First-principles data

orthorhombic Te$_6$O$_{11}$Br$_2$ (Cmcm), Al on the Te site (3-fold site), 1-in-12 replacement by r2SCAN+D3(BJ) => lattice constant a 11.61 Å, lattice constant b 6.934 Å, lattice constant c 15.67 Å, mean distance from the doped site to its 3 nearest neighbours 1.777 Å, change in volume per atom -0.757 %
Ge2SSe (P21/m), Al substituting for Ge (next to 2 S and 1 Se), 1 in 16 by rVV10 => lattice constant a 4.551 Å, lattice constant b 3.814 Å, lattice constant c 10.81 Å, mean distance from the doped site to its 3 nearest neighbours 2.427 Å, change in volume per atom -0.634 %